Ca2Zn4InGe3 (P-4m2, No. 115) | r2SCAN meta-GGA | unscreened plasma energy of free electrons: 4.50 eV | least unscreened plasma energy over polarisations: 1.30 eV | lowest plasmon: 13.40 eV | sunlight absorbed by an opaque piece: 44 % | daylight through a 10 nm film: 21 % | width of hyperbolic range: 0.57 eV